We ran r2SCAN on LuFrSe₂ (R3̄m, no. 166) and found that its lattice constant a is 4.176 Å, its lattice constant c is 25.49 Å, its density is 7.194 g/cm³, its mean distance to the nearest neighbour is 3.046 Å, its shortest distance from Lu to its first shell of neighbours is 2.847 Å and its longest distance from Lu to its first shell of neighbours is 2.847 Å.
We ran r2SCAN on MgNb2Ni3 (P4/mmm) (-1.6% biaxial strain in the (001) plane) and found that its lattice constant a is 2.721 Å, its lattice constant c is 11.09 Å, its density is 7.811 g/cm³, its mean distance to the nearest neighbour is 2.657 Å, its shortest distance from Ni to its first shell of neighbours is 2.636 Å and its longest distance from Ni to its first shell of neighbours is 2.721 Å.